DFT results

Within r2SCAN ΔSCF on r2SCAN+rVV10 geometries, a surface Co atom (bonded to H and 7 Si; 0.5 Å below the adsorbate-free surface's top heavy atom) beside reacted SiH3(NEt2) (split into C4H12NSi (on Co and Si) and H (on Co and Si)) on clean CoSi2(111) surface with Si–Co–Si trilayer termination (adsorbate coverage of 0.91 per nm²) (remark: its lab check passed, but had no case like this; other products may be lower) is found to have a ΔEB(Co 2p3/2) relative to the substrate line of -0.08 eV, an initial-state term of ΔEB(Co 2p3/2) relative to the substrate line of 0.06 eV and a final-state (screening) contribution to the Co 2p3/2 binding energy shift from the substrate line of -0.14 eV.
Within PBEsol ΔSCF on r2SCAN+rVV10 geometries, a surface Co atom (bonded to 2 H and 9 Co; 0.1 Å above the adsorbate-free surface's top heavy atom; one of 2 alike) beside reacted H2 (split into 2 × H (on Co)) on Co(0001) (clean surface) (adsorbate coverage of 1.19 per nm²) (remark: other products may be lower; about the mean of a spin-split line) is found to have a ΔEB(Co 2p3/2) relative to the substrate line of -0.18 eV.